tetragonal (P42/nmc) Hf0.5Zr0.5O2 with Ga on 6.25% of the cation sites and compensating vacancies on 1.56% of the O sites, clamped to the polar phase's (111) plane at +2% biaxial strain, in its own lowest orientation, one quasi-random Hf15Zr15Ga2O63 cell | r²SCAN+rVV10 (remark: this method missed its lab check; the tetragonal cell is distorted, and is tetragonal only on average) | mean static k value at fixed strain: 39.0 | static permittivity normal to the film at fixed strain, with its fourfold axis at about 55° to the film's normal: 36.1 | smallest principal component of the clamped static dielectric tensor: 18.4 | intermediate principal component of the static permittivity tensor (clamped): 44.3 | highest principal static k value at fixed strain: 54.3
*SiClN(C(CH3)(NCH3))(CH3) dissociation to *Me-amd + *SiCl on the Ni termination of δ-Ni2Si(100) (unit cell with b < a < c), Me-amd: N,N'-dimethylacetamidinate | harmonic transition-state theory on optB88-vdW//rev-vdW-DF2 (remark: the same calculation in rev-vdW-DF2 missed its lab check on barriers) | log10 of the forward rate constant in s⁻¹ at 200 °C: 6.0 | log10 of the forward rate constant in s⁻¹ at 300 °C: 7.1 | log10 of the forward rate constant in s⁻¹ at 400 °C: 7.9 | log10 of the backward rate constant in site⁻¹ s⁻¹ at 300 °C and unit coverages: 9.5
am-InGaZnO4, O atom (neighbours Ga at 1.89 Å (which has 4 O), Zn at 2.04 Å (4 O), In at 2.19 Å (5 O), In at 2.36 Å (6 O)), defect-free, quenched sample 1, 1 eV broadening, energy scale calibrated to ZnO's measured peak | r²SCAN with a full core hole (remark: not checked against measurements; a learned potential made the glass) | O K-edge absorption cross section at the 1st of 4 peaks: 1.16 Mb | O K-edge XAS intensity at the top of peak 2 of 4 (as a cross section): 1.01 Mb | O K-edge XANES intensity at the top of peak 3 of 4 (as a cross section): 0.92 Mb | peak absorption cross section σ_peak at the oxygen K edge (4th peak out of 4): 0.35 Mb
amorphous HfO2 sandwiched between TiN(001) electrodes with 5.2 additional O atoms/nm², Ti atom (bonded to 5 N at 1.97 to 2.14 Å; 2.3 Å from the defect's centre; in the electrode's outer plane) at an O vacancy (2.1 Å into the amorphous HfO2 from the electrode's outer plane) in a stack | r²SCAN ΔSCF (remark: atoms' shifts narrowly missed their lab check; one small model of the interface; the stack has a lower, rebuilt form; includes a wider rearrangement of the stack; atoms move off their sites) | Ti 2p3/2 BE (vs. E_F, calibrated to one measured line): 455.44 eV | Ti 2p core-electron binding energy (CEBE) minus its mean inside the electrode without the defect: 0.38 eV
the gas-phase dissociative electron attachment e⁻ + CHF2Cl → CHF2⁻ + Cl | ωB97M-V//ωB97X-D3(BJ) (remark: not checked against measurements) | E_th (thermochemical, 0 K): 2.96 eV
gaseous GeH2(OH), name: dihydrido(hydroxo)germanium | PBE0-D3(BJ)//ωB97X-D3(BJ) (remark: not checked against measurements) | ionisation energy (vertical): 8.54 eV | ionization energy (adiabatic): 7.55 eV | vertical EA: 0.87 eV | electron affinity E(optimized neutral) − E(optimized anion): 1.62 eV | vertical detachment energy (VDE) of the anion: 2.36 eV
CO2 on N/Ti-terminated TiN(100) | rev-vdW-DF2 (remark: this method missed its lab check on binding energies) | adsorption Gibbs free energy ΔG_ads(T, p) at T = 200 °C and p = 10 Pa, harmonic approximation: 0.35 eV | adsorption Gibbs free energy ΔG_ads(T, p) at T = 300 °C and p = 10 Pa, harmonic approximation: 0.61 eV | adsorption Gibbs free energy ΔG_ads(T, p) at T = 400 °C and p = 10 Pa, harmonic approximation: 0.86 eV
silicon (Si), H interstitial next to substitutional Sn (H_i–Sn_Si), charge 0, spin 1/2, about C3v symmetry | HSE06 hybrid DFT (remark: this charge is never the stable one; sensitive to the k-mesh) | summed spin population Σρ(H): 0.08 electrons | summed spin population Σρ(Si): 0.63 electrons | summed spin population Σρ(Sn): 0.29 electrons